åkermanite (dicalcium magnesium disilicate), substitutional Au impurity at the Mg site (Au(Mg)), 1 out of 4 by OFR2 => net spin magnetic moment per cell 1 μ_B, largest single-site spin moment (m_max) 0.420 μ_B
Ti3Rh2Au (space group P4/mmm) by r²SCAN => unit cell dimension a 2.940 Å, lattice parameter c 10.77 Å
YGeBi (space group Cmcm), neutral vacancy on the Y sublattice (V(Y)), supercell size: 30 atoms by GGA-PBEsol => density of electronic states g(E) within roughly 0.4 eV on either side of the Fermi level 0.401 states/eV per atom
TaNi4Ga (space group C2/m), (100) surface, 6.4 Å film by GGA-PBEsol => specific surface energy 2.05 J/m2